Calculations on gaseous SeH(OEt)⁻ (doublet, anion of: ethoxohydridoselenium) with ωB97X-D3(BJ) yield a center–ligand internuclear distance R(Se–H) of 1.462 Å, an internuclear separation R(Se–O) of 2.435 Å and a H–Se–O valence angle of 81 °. With ωB97X-D3(BJ), we obtain for gaseous SeH(SiMe3)⁺ (doublet, cation of: hydrido(trimethylsilyl)selenium) a center–ligand internuclear distance R(Se–H) of 1.474 Å, an internuclear separation R(Se–Si) of 2.442 Å and a H–Se–Si valence angle of 95 °. Calculations on gaseous SeH(NCO) with PBE0-D3(BJ) yield a r(Se-H) between the central atom and the ligand of 1.466 Å, a r(Se-N) between the central atom and the ligand of 1.833 Å, an intrinsic atomic orbital (IAO) charge of the central Se atom of 0.24 e and a net atomic charge of the central selenium atom by Bader partitioning of 0.58 e. With PBE0-D3(BJ), we obtain for gaseous SeHEt a r(Se-H) between the central atom and the ligand of 1.467 Å, a r(Se-C) between the central atom and the ligand of 1.957 Å, an intrinsic atomic orbital (IAO) charge of the central Se atom of -0.04 e and a net atomic charge of the central selenium atom by Bader partitioning of 0.15 e.